m-HfO2 (011) slab in vacuum (P21/c, 8 cation layers), adsorbate density 3 NH3/37 Å² on each face
functional: r2SCAN+rVV10
remark: the same calculation in HSE06 missed its lab check; sensitive to the arrangement of H; the k-mesh can miss a band edge
E_vac − E_VBM(bulk) on the side with the higher vacuum level: 4.43 eV
bulk-referenced ionization potential on the side with the lower vacuum level: 4.31 eV